Simulation summary

TASK gives N on O's site near the interface of amorphous HfO2 on amorphous In3GaZn2O8 (0.5 Å into the amorphous In3GaZn2O8 from interface 1) (remark: one site in one model; shallow levels aren't counted; includes a wider rearrangement of the stack; a more oxidized form may be more stable) a stable charge with the Fermi level at the VBM of amorphous In3GaZn2O8 of 5 e and a stable charge with the Fermi level at the CBM of amorphous In3GaZn2O8 of -1 e.

HSE gives interstitial O near the interface of amorphous Al2O3 on amorphous In3GaZn2O8 (3.6 Å into the amorphous Al2O3 from interface 1, bonded to 1 Al + 1 In + 1 O at charge +1, bonded to 3 Al at charge -2) (remark: one site in one model; shallow levels aren't counted; its depth differs with its charge) a stable charge with the Fermi level at the VBM of amorphous In3GaZn2O8 of 1 e and a stable charge with the Fermi level at the CBM of amorphous In3GaZn2O8 of -2 e.